Calculated properties

Ba2SiTe4 in P2_1/m, (011) facet | r2SCAN | surface energy 0.21 J/m²
NaLiS in P6_3/mmc | r2SCAN+rVV10 | shear modulus 26 GPa | Young's modulus 63 GPa
MnFe6In4TiO18 in P2_12_12 | r2SCAN+U | formation energy -1.93 eV per atom
TlCoF5 in C2/c | r2SCAN+U | formation energy -2.13 eV per atom
Cr2Si in Cmcm | r2SCAN (remark: the magnetic order is undecided) | largest atomic moment 2.70 μB | magnetisation 0.00 T | size of the spin polarisation at Fermi level 15 %
Ca3CuOsO6 in R-3c | r2SCAN+U | net magnetic moment 0.00 μB per atom
Sr3Al5P in Imm2 | r2SCAN | calculated band gap 0.00 eV
antiperovskite Mg3AsN | r2SCAN | density 3.62 g/cm³ | energy above competing phases -35 meV/atom | cohesive energy 3.45 eV/atom